First-principles data

gaseous In(vinyl)2, name: divinylindium
functional: binary-encounter-Bethe (BEB) theory on Hartree-Fock orbitals with an ωB97M-V threshold
remark: not checked against measurements
total cross section for ionization by electron impact at 50 eV: 13.6 Å²
total cross section for ionization by electron impact at 70 eV: 14.2 Å²
total cross section for ionization by electron impact at 100 eV: 13.7 Å²
total cross section for ionization by electron impact at 200 eV: 10.9 Å²
total cross section for ionization by electron impact at 500 eV: 6.48 Å²
total cross section for ionization by electron impact at 1000 eV: 3.97 Å²

gaseous SiF, name: fluorosilylidyne radical
functional: binary-encounter-Bethe (BEB) theory on Hartree-Fock orbitals with an ωB97M-V threshold
remark: not checked against measurements
total cross section for ionization by electron impact at 50 eV: 4.41 Å²
total cross section for ionization by electron impact at 70 eV: 4.51 Å²
total cross section for ionization by electron impact at 100 eV: 4.30 Å²
total cross section for ionization by electron impact at 200 eV: 3.38 Å²
total cross section for ionization by electron impact at 500 eV: 2.00 Å²
total cross section for ionization by electron impact at 1000 eV: 1.22 Å²

gaseous FeH(CO)2, name: dicarbonylhydridoiron
functional: binary-encounter-Bethe (BEB) theory on Hartree-Fock orbitals with an ωB97M-V threshold
remark: not checked against measurements; Hartree-Fock's electronic state may differ from DFT's; a ground state's spin is unsure
total cross section for ionization by electron impact at 50 eV: 7.35 Å²
total cross section for ionization by electron impact at 70 eV: 8.17 Å²
total cross section for ionization by electron impact at 100 eV: 8.39 Å²
total cross section for ionization by electron impact at 200 eV: 7.35 Å²
total cross section for ionization by electron impact at 500 eV: 4.75 Å²
total cross section for ionization by electron impact at 1000 eV: 3.01 Å²

gaseous YCp, name: (cyclopentadienyl)yttrium
functional: binary-encounter-Bethe (BEB) theory on Hartree-Fock orbitals with an ωB97M-V threshold
remark: not checked against measurements; Hartree-Fock's electronic state may differ from DFT's; a ground state's spin is unsure
total cross section for ionization by electron impact at 50 eV: 16.6 Å²
total cross section for ionization by electron impact at 70 eV: 16.6 Å²
total cross section for ionization by electron impact at 100 eV: 15.6 Å²
total cross section for ionization by electron impact at 200 eV: 11.8 Å²
total cross section for ionization by electron impact at 500 eV: 6.77 Å²
total cross section for ionization by electron impact at 1000 eV: 4.07 Å²